Within HISS, the (100) facet of Cs2CaI4 (No. 139) (film thickness 15.1 Å) is found to have a conduction band minimum below the vacuum level of 1.5 eV. Within HISS, a sheet of CoCl3 (P-31m) (1 layer) is found to have a conduction band minimum below the vacuum level of 4.8 eV.